First-principles data

| Formula | Space group | Method | Volume [Å³ per atom] |
|---|---|---|---|
| Fe$_{3}$VTa$_{2}$ | P6$_{3}$/mmc, hexagonal | PET-OMat-S (machine-learned potential) | 13.3 |
| W$_{2}$S$_{3}$Te | P2/m, monoclinic | HSE06+D3 | 19.7 |
| GaCo$_{3}$Fe$_{2}$ | C2/m, monoclinic | DFT-HSE06 | 12.2 |
| Sc5Ru4In | P4/mmm | DFT-PBEsol | 17.1 |